Computed values

Task: estimate the LAK on r2SCAN geometries result for an O atom (bonded to 3 In and 1 Ga at 1.99 to 2.35 Å) in non-crystalline InGaZnO4 (defect-free, quenched sample 7) (remark: such values missed their lab check; a learned potential made the glass).
Answer: ¹⁷O quadrupolar coupling constant C_Q 3.23 MHz